Calculations on [Hg(H2O)6]2+ (solvent: water) (octahedrally coordinated, singlet spin state) with ωB97M-V/SMD//B3LYP-D4 with no outer waters yield an energy of the highest occupied molecular orbital of -11.367 eV, a LUMO energy (may be a diffuse state) of -0.404 eV, a continuum solvation energy of -915.9 kJ/mol and a dipole moment in the center-of-mass frame of 6.81 D. With ωB97M-V/SMD//B3LYP-D4 with no outer waters, we obtain for [Ga(C2HO4)(H2O)5]2+ (solvent: water) (octahedral, singlet, ligand bound by 1 carboxyl O, protonated at carboxyl O; ligand, in any protonation state: oxalate) an energy of the highest occupied molecular orbital of -10.779 eV, a LUMO energy (may be a diffuse state) of 0.192 eV, a continuum solvation energy of -1077.9 kJ/mol and a dipole moment in the center-of-mass frame of 26.34 D. With ωB97M-V/SMD//B3LYP-D4 with no outer waters, we obtain for the monoanion [RuF3(OH)2(H2O)]⁻ in water solution (octahedrally coordinated, triplet spin state) an energy of the highest occupied molecular orbital of -9.381 eV, a LUMO energy (may be a diffuse state) of -0.730 eV, a continuum solvation energy of -342.2 kJ/mol and a dipole moment in the center-of-mass frame of 7.10 D. Calculations on aqueous [Ti(C6H4O2)(OH)3(H2O)]⁻ (distorted octahedral, singlet, ligand bound by 2 phenolic O; ligand, in any protonation state: catecholate) with ωB97M-V/SMD//B3LYP-D4 with no outer waters yield an energy of the highest occupied molecular orbital of -7.496 eV, a LUMO energy (may be a diffuse state) of 0.761 eV, a continuum solvation energy of -295.9 kJ/mol and a dipole moment in the center-of-mass frame of 8.32 D.